DFT results

Ba$_2$Sr$_2$As$_2$O [I4/mmm] by r2SCAN+rVV10 => O c-axis RMS displacement at 298 K 0.160 Å, r.m.s. amplitude of thermal vibration of O transverse to the c-axis at T = 298 K 0.081 Å
Ba$_3$GaO$_4$F [I4/mcm] by r2SCAN => F c-axis RMS displacement at 298 K 0.169 Å, r.m.s. amplitude of thermal vibration of F transverse to the c-axis at T = 298 K 0.095 Å
CoZrSbO$_6$ [P4$_2$nm] by r2SCAN+U => O c-axis RMS displacement at 298 K 0.068 Å, r.m.s. amplitude of thermal vibration of O transverse to the c-axis at T = 298 K 0.079 Å
Na$_5$Er$_4$Si$_4$O$_{16}$F [I-4] by r2SCAN => O c-axis RMS displacement at 298 K 0.088 Å, r.m.s. amplitude of thermal vibration of O transverse to the c-axis at T = 298 K 0.086 Å, F c-axis RMS displacement at 298 K 0.111 Å, r.m.s. amplitude of thermal vibration of F transverse to the c-axis at T = 298 K 0.092 Å
α-MnTe [P6$_3$/mmc] by r2SCAN+rVV10 => Mn c-axis RMS displacement at 298 K 0.120 Å, r.m.s. amplitude of thermal vibration of Mn transverse to the c-axis at T = 298 K 0.125 Å, Te c-axis RMS displacement at 298 K 0.103 Å, r.m.s. amplitude of thermal vibration of Te transverse to the c-axis at T = 298 K 0.099 Å
TbBi$_2$O$_4$Br [P4/mmm] by r2SCAN => Tb c-axis RMS displacement at 298 K 0.088 Å, r.m.s. amplitude of thermal vibration of Tb transverse to the c-axis at T = 298 K 0.069 Å, Bi c-axis RMS displacement at 298 K 0.077 Å, r.m.s. amplitude of thermal vibration of Bi transverse to the c-axis at T = 298 K 0.074 Å, O c-axis RMS displacement at 298 K 0.095 Å, r.m.s. amplitude of thermal vibration of O transverse to the c-axis at T = 298 K 0.079 Å
La3CuGeS7 [P63] by r2SCAN => S c-axis RMS displacement at 298 K 0.096 Å, r.m.s. amplitude of thermal vibration of S transverse to the c-axis at T = 298 K 0.091 Å
Ni$_2$FeTaO$_6$ (nickel iron tantalum oxide) [R3] by r2SCAN+U => Ni c-axis RMS displacement at 298 K 0.068 Å, r.m.s. amplitude of thermal vibration of Ni transverse to the c-axis at T = 298 K 0.064 Å, Fe c-axis RMS displacement at 298 K 0.066 Å, r.m.s. amplitude of thermal vibration of Fe transverse to the c-axis at T = 298 K 0.063 Å, Ta c-axis RMS displacement at 298 K 0.056 Å, r.m.s. amplitude of thermal vibration of Ta transverse to the c-axis at T = 298 K 0.056 Å
Na$_3$RhH$_6$ (sodium rhodium hydride) [Pnma] by r2SCAN => √⟨u_a²⟩ of Na at 298 K 0.158 Å, b-axis RMS displacement of Na at 298 K 0.148 Å, Na c-axis RMS displacement at 298 K 0.143 Å, √⟨u_a²⟩ of Rh at 298 K 0.100 Å, b-axis RMS displacement of Rh at 298 K 0.100 Å, Rh c-axis RMS displacement at 298 K 0.097 Å
HfTiO$_4$ (hafnium titanium oxide) [P2$_1$2$_1$2] by r2SCAN => √⟨u_a²⟩ of Hf at 298 K 0.059 Å, b-axis RMS displacement of Hf at 298 K 0.058 Å, Hf c-axis RMS displacement at 298 K 0.064 Å, √⟨u_a²⟩ of Ti at 298 K 0.073 Å, b-axis RMS displacement of Ti at 298 K 0.074 Å, Ti c-axis RMS displacement at 298 K 0.064 Å
Eu$_4$As$_2$O [I4/mmm] by r2SCAN+rVV10 => Eu c-axis RMS displacement at 298 K 0.114 Å, r.m.s. amplitude of thermal vibration of Eu transverse to the c-axis at T = 298 K 0.114 Å, As c-axis RMS displacement at 298 K 0.085 Å, r.m.s. amplitude of thermal vibration of As transverse to the c-axis at T = 298 K 0.105 Å, O c-axis RMS displacement at 298 K 0.197 Å, r.m.s. amplitude of thermal vibration of O transverse to the c-axis at T = 298 K 0.078 Å
Mg$_{10}$Si$_3$O$_{14}$F$_4$ [Pnnm] by r2SCAN => √⟨u_a²⟩ of O at 298 K 0.066 Å, b-axis RMS displacement of O at 298 K 0.066 Å, O c-axis RMS displacement at 298 K 0.065 Å, √⟨u_a²⟩ of F at 298 K 0.080 Å, b-axis RMS displacement of F at 298 K 0.085 Å, F c-axis RMS displacement at 298 K 0.081 Å
SrBiSbO$_6$ [P-31c] by r2SCAN => Sr c-axis RMS displacement at 298 K 0.079 Å, r.m.s. amplitude of thermal vibration of Sr transverse to the c-axis at T = 298 K 0.096 Å, Bi c-axis RMS displacement at 298 K 0.087 Å, r.m.s. amplitude of thermal vibration of Bi transverse to the c-axis at T = 298 K 0.065 Å, Sb c-axis RMS displacement at 298 K 0.084 Å, r.m.s. amplitude of thermal vibration of Sb transverse to the c-axis at T = 298 K 0.065 Å
InTaO$_4$ (indium tantalum oxide) [Pnc2] by r2SCAN => √⟨u_a²⟩ of O at 298 K 0.074 Å, b-axis RMS displacement of O at 298 K 0.077 Å, O c-axis RMS displacement at 298 K 0.076 Å
Ho$_3$GaS$_6$ (holmium gallium sulfide) [Cmc2$_1$] by r2SCAN => √⟨u_a²⟩ of Ho at 298 K 0.084 Å, b-axis RMS displacement of Ho at 298 K 0.089 Å, Ho c-axis RMS displacement at 298 K 0.084 Å, √⟨u_a²⟩ of Ga at 298 K 0.097 Å, b-axis RMS displacement of Ga at 298 K 0.090 Å, Ga c-axis RMS displacement at 298 K 0.081 Å
SmAsO$_4$ [I4$_1$/amd] by r2SCAN => Sm c-axis RMS displacement at 298 K 0.058 Å, r.m.s. amplitude of thermal vibration of Sm transverse to the c-axis at T = 298 K 0.071 Å, As c-axis RMS displacement at 298 K 0.055 Å, r.m.s. amplitude of thermal vibration of As transverse to the c-axis at T = 298 K 0.070 Å, O c-axis RMS displacement at 298 K 0.078 Å, r.m.s. amplitude of thermal vibration of O transverse to the c-axis at T = 298 K 0.101 Å
kermesite (Sb$_2$OS$_2$) [P-1] by r2SCAN+rVV10 => √⟨u_a²⟩ of S at 298 K 0.123 Å, b-axis RMS displacement of S at 298 K 0.110 Å, S c-axis RMS displacement at 298 K 0.121 Å
Ca$_2$MnTiO$_6$ (calcium manganese titanium oxide) [P2$_1$/c] by r2SCAN+U => √⟨u_a²⟩ of Ca at 298 K 0.078 Å, b-axis RMS displacement of Ca at 298 K 0.081 Å, Ca c-axis RMS displacement at 298 K 0.078 Å, √⟨u_a²⟩ of Mn at 298 K 0.051 Å, b-axis RMS displacement of Mn at 298 K 0.051 Å, Mn c-axis RMS displacement at 298 K 0.050 Å
HfZr$_3$O$_8$ (hafnium zirconium oxide) [P1] by r2SCAN => √⟨u_a²⟩ of O at 298 K 0.070 Å, b-axis RMS displacement of O at 298 K 0.073 Å, O c-axis RMS displacement at 298 K 0.069 Å
CaYAgSe$_3$ (calcium yttrium silver selenide) [P2$_1$/m] by r2SCAN => √⟨u_a²⟩ of Y at 298 K 0.095 Å, b-axis RMS displacement of Y at 298 K 0.085 Å, Y c-axis RMS displacement at 298 K 0.101 Å, √⟨u_a²⟩ of Se at 298 K 0.103 Å, b-axis RMS displacement of Se at 298 K 0.097 Å, Se c-axis RMS displacement at 298 K 0.102 Å
BaMnAsF [P4/nmm] by r2SCAN => F c-axis RMS displacement at 298 K 0.114 Å, r.m.s. amplitude of thermal vibration of F transverse to the c-axis at T = 298 K 0.107 Å
Al$_2$CrO$_5$ (aluminum chromium oxide) [C2/c] by r2SCAN+U => √⟨u_a²⟩ of Al at 298 K 0.056 Å, b-axis RMS displacement of Al at 298 K 0.059 Å, Al c-axis RMS displacement at 298 K 0.058 Å, √⟨u_a²⟩ of Cr at 298 K 0.054 Å, b-axis RMS displacement of Cr at 298 K 0.047 Å, Cr c-axis RMS displacement at 298 K 0.057 Å
KV$_2$SbO$_8$ [Pnma] by r2SCAN => √⟨u_a²⟩ of K at 298 K 0.157 Å, b-axis RMS displacement of K at 298 K 0.177 Å, K c-axis RMS displacement at 298 K 0.142 Å, √⟨u_a²⟩ of V at 298 K 0.085 Å, b-axis RMS displacement of V at 298 K 0.081 Å, V c-axis RMS displacement at 298 K 0.086 Å
BaSiO$_3$ [C2/c] by r2SCAN => √⟨u_a²⟩ of Ba at 298 K 0.089 Å, b-axis RMS displacement of Ba at 298 K 0.089 Å, Ba c-axis RMS displacement at 298 K 0.085 Å, √⟨u_a²⟩ of Si at 298 K 0.079 Å, b-axis RMS displacement of Si at 298 K 0.080 Å, Si c-axis RMS displacement at 298 K 0.074 Å
MgSeO$_4$ [Cmce] by r2SCAN => √⟨u_a²⟩ of Mg at 298 K 0.098 Å, b-axis RMS displacement of Mg at 298 K 0.087 Å, Mg c-axis RMS displacement at 298 K 0.090 Å, √⟨u_a²⟩ of Se at 298 K 0.076 Å, b-axis RMS displacement of Se at 298 K 0.072 Å, Se c-axis RMS displacement at 298 K 0.063 Å
Rb$_2$SrP$_2$O$_6$ [C2/m] by r2SCAN => √⟨u_a²⟩ of Rb at 298 K 0.112 Å, b-axis RMS displacement of Rb at 298 K 0.115 Å, Rb c-axis RMS displacement at 298 K 0.154 Å, √⟨u_a²⟩ of Sr at 298 K 0.083 Å, b-axis RMS displacement of Sr at 298 K 0.082 Å, Sr c-axis RMS displacement at 298 K 0.083 Å
ZnMnTeO6 [P-31c] by r2SCAN+U => O c-axis RMS displacement at 298 K 0.076 Å, r.m.s. amplitude of thermal vibration of O transverse to the c-axis at T = 298 K 0.071 Å
TlTi2(PO4)3 [R-3c] by r2SCAN => Tl c-axis RMS displacement at 298 K 0.096 Å, r.m.s. amplitude of thermal vibration of Tl transverse to the c-axis at T = 298 K 0.186 Å, Ti c-axis RMS displacement at 298 K 0.061 Å, r.m.s. amplitude of thermal vibration of Ti transverse to the c-axis at T = 298 K 0.068 Å, P c-axis RMS displacement at 298 K 0.064 Å, r.m.s. amplitude of thermal vibration of P transverse to the c-axis at T = 298 K 0.067 Å
MoPt2-type WPt$_2$ by r2SCAN => √⟨u_a²⟩ of W at 298 K 0.059 Å, b-axis RMS displacement of W at 298 K 0.048 Å, W c-axis RMS displacement at 298 K 0.053 Å, √⟨u_a²⟩ of Pt at 298 K 0.055 Å, b-axis RMS displacement of Pt at 298 K 0.054 Å, Pt c-axis RMS displacement at 298 K 0.051 Å
powellite (CaMoO$_4$) by r2SCAN => Ca c-axis RMS displacement at 298 K 0.084 Å, r.m.s. amplitude of thermal vibration of Ca transverse to the c-axis at T = 298 K 0.086 Å, Mo c-axis RMS displacement at 298 K 0.085 Å, r.m.s. amplitude of thermal vibration of Mo transverse to the c-axis at T = 298 K 0.070 Å, O c-axis RMS displacement at 298 K 0.098 Å, r.m.s. amplitude of thermal vibration of O transverse to the c-axis at T = 298 K 0.096 Å
MgNi$_2$IrO$_6$ (magnesium nickel iridium oxide) [R3] by r2SCAN+U => O c-axis RMS displacement at 298 K 0.074 Å, r.m.s. amplitude of thermal vibration of O transverse to the c-axis at T = 298 K 0.070 Å
CaSeO$_3$ [Pnma] by r2SCAN => √⟨u_a²⟩ of Ca at 298 K 0.097 Å, b-axis RMS displacement of Ca at 298 K 0.091 Å, Ca c-axis RMS displacement at 298 K 0.092 Å, √⟨u_a²⟩ of Se at 298 K 0.083 Å, b-axis RMS displacement of Se at 298 K 0.093 Å, Se c-axis RMS displacement at 298 K 0.081 Å